crystal & space group & method & result \\
\hline
Tl3Ce3GeS8 & No. 166 & r²SCAN+rVV10 & states at Fermi level with spin-orbit coupling 0.92 per eV per atom \\
Th6Mn23-type Yb6Fe23 & - & DFT (r2SCAN) & states at Fermi level with spin-orbit coupling 1.34 per eV per atom \\
Sc2WCo5B2 & P4/mbm & DFT (r2SCAN) & states at Fermi level with spin-orbit coupling 0.35 per eV per atom; cohesive energy with spin-orbit coupling 5.46 eV/atom \\
Ni5Ir3 & P4/mmm & DFT (r2SCAN) & states at Fermi level with spin-orbit coupling 1.21 per eV per atom; cohesive energy with spin-orbit coupling 5.19 eV/atom \\
Cu2IrGa & No. 216 & DFT (r2SCAN) & states at Fermi level with spin-orbit coupling 0.36 per eV per atom \\
Cu4Au5Zn4 & No. 87 & DFT (r2SCAN) & states at Fermi level with spin-orbit coupling 0.26 per eV per atom \\
Sr3Ce2ThBi6 & C2/m & r²SCAN+rVV10 & states at Fermi level with spin-orbit coupling 0.38 per eV per atom \\
K4CePa3O12 & No. 229 & DFT (r2SCAN) & states at Fermi level with spin-orbit coupling 0.21 per eV per atom \\
Ag2AuF3 & C2/m & DFT (r2SCAN) & states at Fermi level with spin-orbit coupling 0.29 per eV per atom \\
Na2PaTi2S6 & No. 12 & DFT (r2SCAN) & states at Fermi level with spin-orbit coupling 0.21 per eV per atom \\
TaV5W4 & No. 123 & DFT (r2SCAN) & states at Fermi level with spin-orbit coupling 1.02 per eV per atom; cohesive energy with spin-orbit coupling 6.16 eV/atom \\
Ca2PtAu3Ga4 & No. 115 & DFT (r2SCAN) & states at Fermi level with spin-orbit coupling 0.39 per eV per atom \\
Sr6PdPt2 & No. 162 & DFT (r2SCAN) & states at Fermi level with spin-orbit coupling 0.49 per eV per atom \\
ThNiSiH & No. 156 & DFT (r2SCAN) & states at Fermi level with spin-orbit coupling 0.42 per eV per atom \\
V4NiAuC2 & P-6m2 & DFT (r2SCAN) & states at Fermi level with spin-orbit coupling 0.62 per eV per atom \\
Sr4Fe3IrSi4 & No. 6 & r²SCAN+rVV10 & states at Fermi level with spin-orbit coupling 0.42 per eV per atom \\
Sr2LaRh4Sb3 & No. 115 & DFT (r2SCAN) & states at Fermi level with spin-orbit coupling 0.48 per eV per atom \\
Hf4NiAuP2 & Pm & DFT (r2SCAN) & states at Fermi level with spin-orbit coupling 0.54 per eV per atom \\
ScHfTi2N4 & No. 10 & DFT (r2SCAN) & states at Fermi level with spin-orbit coupling 0.38 per eV per atom; cohesive energy with spin-orbit coupling 6.80 eV/atom \\
Sr5Ga5Sn & No. 187 & DFT (r2SCAN) & states at Fermi level with spin-orbit coupling 0.35 per eV per atom \\
ScPd14Te & No. 123 & DFT (r2SCAN) & states at Fermi level with spin-orbit coupling 0.91 per eV per atom \\
BaAu2Al & P63/mmc & DFT (r2SCAN) & states at Fermi level with spin-orbit coupling 0.40 per eV per atom \\
CuRh2Te4 & No. 227 & DFT (r2SCAN) & states at Fermi level with spin-orbit coupling 0.36 per eV per atom \\
SrNiIrGe2 & No. 119 & DFT (r2SCAN) & states at Fermi level with spin-orbit coupling 0.44 per eV per atom \\